Computed values

At the py-sc-fermi, on r2SCAN's energies with HSE06's band edges level, tetragonal BeZnGe₂As₄ in P-42c, tetragonal (remark: or more) shows a log10 of the dissolved acceptor atoms per cm³ of 20.8.